NbTe2 [P63/mmc], sheet, 1 layer by HSE06+D3(BJ) (remark: doubtful: it includes the strain energy of another functional's geometry) -> heat of formation -0.3 eV atom⁻¹